Ga4Co5Mn [P4/mmm] by DFT (r2SCAN) => real part of the dielectric constant at a wavelength of 633 nm 3.3, imaginary dielectric function ε2(633 nm) 16
Mn2AsTe2 [R-3m] by r²SCAN+rVV10 => real part of the dielectric constant at a wavelength of 633 nm -5.4, imaginary dielectric function ε2(633 nm) 14